Calculated properties

When C$_{8}$H$_{15}$N$_{3}$O$_{2}$S [P-1] is calculated with r2SCAN+rVV10, the V/N is 8.6 Å3/atom.